ωB97M-V/SMD//B3LYP-D4 run on cleavage of the Si-N bond in Si(OH)3-NH2 (Si3N4 cluster model) by aqueous F⁻ in the presence of NH4⁺, 3 additional explicit water molecules, 1 M preassociated etchant, associative pathway (remark: this method missed its lab check) finished: reactant-complex free energy at 25 °C, referenced to the free reactants = 26.0 kJ/mol, ΔG_TS1 referenced to the separate reactants (Si–F bond making and H transfer, T = 25 °C) = 40.8 kJ/mol, Gibbs free energy of the intermediate (adduct) relative to the separated reactants at 25 °C = -17.5 kJ/mol, free energy of the second transition state (Si–N bond breaking) relative to the isolated reactants at 25 °C = -3.4 kJ/mol, Gibbs free energy of the product complex relative to the separated reactants at 25 °C = -18.7 kJ/mol
LAK on r2SCAN geometries run on amorphous In-Ga-Zn-O (In:Ga:Zn = 3:1:1), Ga atom (bonded to 4 O at 1.78 to 1.96 Å), pristine structure from quench run 3 (remark: such values missed their lab check; a learned potential made the glass) finished: NQCC C_Q for Ga-71 = 24.3 MHz
rev-vdW-DF2 on r2SCAN+rVV10 geometries run on hydrogenated amorphous silicon, with 10% H (modelled as H12Si108), reaction Si-Si + H2 → Si-H + H-Si of one molecule with one Si-Si bond, at one 2.43 Å bond picked for a low product, with the attacked Si bonded to 4 Si, and the leaving Si to 4 Si at angles of 62°, 91° and 119° to the bond (remark: barely checked against measurements; a learned potential made the glass; some cells of the glass have a lower form; probably about 0.2 eV too low, to judge by coupled cluster on molecules; the highest of 2 saddles; a higher saddle may lie on the way) finished: E_TS (vs. free gas + empty glass) = 1.28 eV
r2SCAN+rVV10 run on adsorbed XeF2 on hydroxylated hexagonal-phase La2O3(0001) with a hydroxyl density of 10.0 OH nm⁻², intact molecule, surface coverage 0.83 nm^-2 (remark: one of several forms of this termination; the surface is metastable, as it has a lower form; at best metastable, as a reacted form is lower in r2SCAN+rVV10) finished: surface distortion energy = 0.12 eV, adsorbate preparation energy = 0.01 eV, adsorbate-slab interaction energy, excluding deformation energies = -0.61 eV, adsorption energy contribution from nonlocal vdW correlation = -0.20 eV, ΔZPE of adsorption = 0.01 eV, highest-frequency harmonic mode of the adsorbate = 512 cm-1
ωB97M-V/C-PCM//B3LYP-D4 run on NH4⁺-assisted Si–O cleavage by aqueous HF2⁻ in the SiF3-OSi(OH)3 model of SiO2, 3 additional explicit water molecules, 1 M preassociated etchant, associative pathway (remark: this method missed its lab check) finished: ΔG(TS4) vs. separated reactants (Si–O cleavage, 25 °C) = -21.3 kJ/mol, Gibbs free energy of the product complex relative to the separated reactants at 25 °C = -23.9 kJ/mol
transition-state theory on optB88-vdW//r2SCAN+rVV10 run on amorphous MoO3, OH coverage 4.1 nm⁻² (native MoOx model), reaction O-H* + MoO2Cl2 → O-MoO2Cl* + HCl at a full inhibitor layer of butanethiol (bound by BuSH + OH* → C4H9S* + H2O; 4.1 per nm²), less one molecule per cell,, lateral cell area 1.46 nm², under 10 Pa of gas (remark: not checked against measurements; one patch of a glass that a learned potential made; with estimated vibrations) finished: Arrhenius activation energy at 400 °C, relative to the adsorbed state = 0.85 eV, log10 of the forward rate constant from the adsorbed state (s⁻¹) at 400 °C = 6.9, log10 of the back-reaction rate constant in s⁻¹ at 400 °C = 12.8, lg of the reactive collision probability at the surface at 400 °C = -2.9
optB88-vdW//rev-vdW-DF2 run on formation of SiBr2* and an adsorbed bromine atom from SiBr3* on silicon-terminated C49-type TiSi2(021) (Miller indices for a < c < b) (remark: the same calculation in rev-vdW-DF2 missed its lab check; the saddle is mainly another motion than the bond's breaking) finished: activation energy (E_a) relative to the adsorbed reactant state = 0.31 eV
r2SCAN+rVV10 run on single Ir adatom at a B-type step on Ir(111) with 50% In in the edge row, at every other site (remark: the adatom is metastable, as it's lower once it enters or rearranges the surface; the added element's arrangement is assumed) finished: d_NN(Ir) at the step foot = 2.48 Å, q_B at the foot of the step = -0.19 e, magnitude of the Hirshfeld spin moment at the step's foot = 0.08 μB
rev-vdW-DF2//r2SCAN+rVV10 run on otherwise H-covered Si(001)-2×1 with rebonded SB steps, reaction H2S(g) → SH* + H* (dissociative adsorption) at two neighbouring rebonded atoms at a step's foot (bare Si and bare Si), 4.73 nm² cell (remark: not checked against measurements) finished: E_ads of the unreacted molecule (negative = bound) = -0.75 eV, reaction energy with the separated reactants as the zero of energy, to the product = -2.82 eV
DD-PBE0 on HSE06 geometries run on GaN (gallium(III) nitride), complex formed by the Ga vacancy and a Ge-on-Ga substitution, charge +1, spin 3/2, about C1 symmetry, nucleus: Ga with 4 N at 1.93 to 1.94 Å, 3.89 Å from the atom with the most spin, mean of 3 alike (remark: the ground state is unsure; the isotropic part lacks core polarization) finished: ⁶⁹Ga isotropic hyperfine coupling = -32.8 MHz, anisotropic part (A∥ − a_iso)/2 of the ⁶⁹Ga hyperfine interaction = -0.42 MHz
rev-vdW-DF2 run on substitutional Zn impurity at a lattice site 4.6 Å beneath the (110) surface of Ta finished: Zn z-coordinate relative to the top atoms of the clean slab (positive towards vacuum) = -4.57 Å, off-centre displacement of the zinc atom = 0.00 Å, distance from the zinc atom to its nearest tantalum neighbor = 2.86 Å, Zn Bader charge = -0.52 e, Δr_max (host atoms) = 0.05 Å
HSE06 run on FeSi-type ruthenium monosilicide in P2_13, interstitial F, using elemental reference phases for the atomic chemical potentials (remark: an unsure finite-size correction; a lower state may be missing; not checked against measurements) finished: formation energy (E_F = E_g/2) = 2.08 eV, ground-state defect charge for E_F − E_V = E_g/2 = 0.00 e, formation energy at the VBM for charge state +1 = 1.75 eV, formation energy at the VBM for charge state 0 = 2.08 eV
RPBE//rev-vdW-DF2 run on reaction Mo(CH2CHCH2)Cp(CO)2* + H* → Mo(CH2CHCH2)(CO)2* + CpH* on Mo(110) precovered with 4.6 H per nm², surface cell area 1.75 nm² (remark: a bond is so stretched that an adsorbate may be little more than its pieces; an adsorbed state may be short-lived; the barrier may be far too high, as the path may not begin at the reactant's lowest pose; the barrier may be too low, as DFT didn't follow the whole path; DFT didn't follow the whole path) finished: ΔE‡ from the separately adsorbed reactants = 3.05 eV
r2SCAN+rVV10 run on Al2O3 (amorphous, bare surface), surface O atom (bonded to 3 Al; 3.2 Å below the adsorbate-free surface's top heavy atom) beside reacted H2O (split into OH (on Al) and H (on O)), at a coverage of 0.90/nm² (remark: one small patch, and a learned potential made the glass; other products may be lower) finished: minimum O–Al bond length = 1.80 Å, largest bond length d(O–Al) = 1.96 Å
r2SCAN-D4//ωB97X-D3(BJ) run on gas-phase reaction SiCl3(CH2CH2CH3) + cyclo[NHSiH2NHSiH2] → SiCl2(CH2CH2CH3)(cyclo[NSiH2NHSiH2]) + HCl, second reactant: a molecular model of a silazane ring of two Si; surface modeled: silicon nitride (remark: not checked against measurements; a structure keeps a stray imaginary mode; part of the path wasn't followed, so the barrier may be higher) finished: enthalpy barrier at 298 K with respect to the free reactants on the singlet potential energy surface = 45.9 kJ/mol
r2SCAN run on Al in Fm-3m, Cu-S pair (Cu on Al's site and S off-centre on a vacant Al site), 108-site supercell (remark: not checked against measurements; may include binding to the vacancy beside S; may not be converged with the k-mesh; only an order of magnitude, with no vibrational entropy) finished: log₁₀ K_pair at 100 °C (dilute-limit equilibrium ratio of pair concentration to the product of isolated-solute concentrations, all per host atom) = 2.1, log₁₀ K_pair at 400 °C (dilute-limit equilibrium ratio of pair concentration to the product of isolated-solute concentrations, all per host atom) = 1.6
harmonic transition-state theory on optB88-vdW//rev-vdW-DF2 run on the reaction CCN* → C2* + N* on Ni/Si-terminated NiSi(111) (remark: the same calculation in rev-vdW-DF2 missed its lab check on barriers) finished: log10 of the rate constant of the forward reaction in s⁻¹ at 200 °C = -2.9, log10 of the rate constant of the forward reaction in s⁻¹ at 300 °C = 0.0, log10 of the rate constant of the forward reaction in s⁻¹ at 400 °C = 2.0, base-10 logarithm of the per-site reverse rate constant in s⁻¹ at 300 °C and unit coverages = 1.7
harmonic transition-state theory on r2SCAN+rVV10//rev-vdW-DF2 run on reaction Al(iPr-amd)(C2H5)2* → Al(iPr-amd)(C2H5)* + C2H5* on Al/Co-terminated CoAl(110), iPr-amd: N,N'-diisopropylacetamidinate (remark: the same calculation in rev-vdW-DF2 missed its lab check on barriers; the saddle has no imaginary mode on a rigid slab; the slab's lower magnetic state isn't used) finished: log10 of the rate constant of the forward reaction in s⁻¹ at 200 °C = 9.9, log10 of the rate constant of the forward reaction in s⁻¹ at 300 °C = 10.1, log10 of the rate constant of the forward reaction in s⁻¹ at 400 °C = 10.3, base-10 logarithm of the per-site reverse rate constant in s⁻¹ at 300 °C and unit coverages = 1.2, log10 of the reactive sticking probability at 300 °C = 0.0
PBEsol run on wurtzite ZnO with Ca on 8.33% of the cation sites, (0001) film at +1% biaxial strain, one quasi-random Zn44Ca4O48 cell (remark: not checked against measurements) finished: static dielectric constant perpendicular to c at fixed strain = 9.77, c-axis static dielectric constant, strain-clamped = 11.09
scalar-relativistic r2SCAN run on isolated In⁰–Te⁰ atom pair, lowest electronic state found, unrestricted calculation finished: ⟨S²⟩ at 2.4 Å = 0.76
transition-state theory on rev-vdW-DF2//r2SCAN+rVV10 run on pristine W(110), reaction [C2H5O]* + MoOCl4 → Cl* + [C2H5O]MoOCl3 at a full inhibitor layer of ethanol (bound by EtOH → C2H5O* + ½ H2; 6.7 per nm²), lateral cell area 1.48 nm², under 10 Pa of gas (remark: not checked against measurements; each molecule is taken to wait as the bound ion; other bonds change too; with estimated vibrations) finished: E_a,des of the gaseous product at 400 °C (Arrhenius) = 1.12 eV, log10 k_des (k_des in s⁻¹) for the gaseous product at 400 °C = 10.9
PBE0-D3(BJ)//ωB97X-D3(BJ) run on gas-phase dissociative electron attachment e⁻ + SiMe2(NHMe) → SiMe2 + NHMe⁻ (remark: not checked against measurements) finished: 0 K thermochemical threshold energy = 2.96 eV
B2GP-PLYP-D3(BJ)//ωB97X-D3(BJ) run on the gas-phase dissociative electron attachment e⁻ + InMe2(OH) → InMe(OH)⁻ + CH3 (remark: not checked against measurements) finished: 0 K thermochemical threshold energy = 0.92 eV
ωB97M-V/SMD//B3LYP-D4 with no outer waters run on water-solvated [Al(C6H6NO6)(H2O)2] complex, octahedral, singlet, ligand bound by 1 amine N and 3 carboxyl O; ligand, in any protonation state: nitrilotriacetate finished: intrinsic atomic orbital partial charge on aluminum = 1.45 e, intrinsic atomic orbital charge on the nitrilotriacetate ligand = -1.89 e, IAO group charge averaged over the water ligands = 0.22 e, maximum hydrogen IAO charge = 0.457 e
r2SCAN+rVV10 run on short-circuited metal-ferroelectric-metal stack of orthorhombic Pca2_1 Hf0.5Zr0.5O2(001) with LaO-terminated LaNiO3(001) on both sides, 8 cation planes thick, ordered alloy, cubic perovskite LaNiO3 strained to fit the film, abrupt single-domain model, polarization counted from cubic fluorite (remark: the same calculation in HSE06 missed its lab check; the electrode is strained by up to 6.2%; an electrode reconstructed) finished: n-type SBH (polarization away from the interface) = 2.93 eV, electron injection barrier at the electrode to which the polarization points = 2.61 eV, hole Schottky barrier height with polarization pointing away from the interface = 1.64 eV, depth of the valence-band maximum below the electrode Fermi level (P toward the interface) = 1.97 eV
r2SCAN run on a-InGaO (In:Ga = 2:1), In atom (bonded to 7 O; 3.79 Å from the defect) at an O vacancy holding two H (charge 0; as two H on metals; the missing O was bonded to 4 In; nearest metals In at 2.1 Å, In at 2.2 Å, In at 2.6 Å, In at 2.6 Å and In at 3.5 Å) (remark: not checked against measurements; a learned potential made the glass; with the core hole its sign may differ) finished: initial-state contribution to the In 1s binding energy shift from the average over In atoms in the defect-free film = -0.09 eV, defect-induced initial-state shift in the In 1s binding energy of the same atom = 0.23 eV
RPBE + Boltzmann transport run on Zr2Si (dizirconium silicide) in I4/mcm (remark: the same calculation in r2SCAN missed its lab check) finished: electron-phonon resistivity at 295 K along [100] = 33.5 uOhm cm, ρ_ph along the c axis at 295 K = 12.4 uOhm cm, direction-averaged phonon-limited resistivity at 295 K = 21.4 uOhm cm
r2SCAN with semicore states run on amorphous form of Ga2O3, O atom (bonded to 4 Ga at 1.85 to 2.10 Å), pristine structure from quench run 4 (remark: such values missed their lab check; a learned potential made the glass) finished: electric quadrupole coupling constant C_Q of the O-17 nucleus = 2.84 MHz
r2SCAN+rVV10 run on a free-standing (111) film of 5 cation layers cut from polar orthorhombic (Pca21) Hf0.5Zr0.5O2, polar axis c, Hf and Zr in alternate planes, 1×2 cell, with 3 × (OH⁻ added on the positive face and H⁺ added on the negative face) per 91 Å² cell (remark: not checked against measurements; sensitive to the arrangement of H; the k-mesh can miss a band edge) finished: E_vac − E_CBM(bulk) at the positive polar face = 2.05 eV, electron affinity (EA) based on the bulk conduction band edge, on the face with negative polarisation charge = 1.26 eV
LDA run on perovskite SrTiO3 with 1 substitutional W_Ti and 1 V_Sr in 4 formula units, lowest-energy configuration found, zero stress, space group P1, pseudocubic axes a ≤ b ≤ c, single-domain response at 0 K and constant strain (remark: the same calculation in r2SCAN+rVV10 missed its lab check; the cell is polar, so this may be a frozen ferroelectric's response; omits the quantum motion that keeps real SrTiO3 non-polar) finished: lowest principal value of the static dielectric constant κ = 58.7, middle principal value of the diagonalised static permittivity tensor = 160, largest principal static dielectric constant = 232
scalar-relativistic LDA run on isolated B⁰–Pt⁰ atom pair, zero of energy at infinitely separated atoms, lowest electronic state obtained (remark: not checked against measurements) finished: interatomic potential energy U(r) at r = 0.2 Å = 6186.6 eV, interatomic potential energy U(r) at r = 0.25 Å = 3795.0 eV, interatomic potential energy U(r) at r = 0.3 Å = 2487.1 eV, interatomic potential energy U(r) at r = 0.35 Å = 1685.5 eV, interatomic potential energy U(r) at r = 0.4 Å = 1171.0 eV, interatomic potential energy U(r) at r = 0.45 Å = 834.7 eV
PBEsol run on yttrium- and cerium-doped Pca2_1 Hf0.5Zr0.5O2 with the two dopants on 12.5% and 6.25% of the cation sites respectively and 3.12% of the O sites vacant for charge compensation, no applied stress, one SQS realization with cell contents Hf13Zr13Y4Ce2O62 (remark: the polar phase is strongly distorted; a more distorted form of the stress-free polar phase is lower) finished: a-axis length = 5.228 Å, b-axis lattice constant = 5.118 Å, c-axis lattice constant = 5.132 Å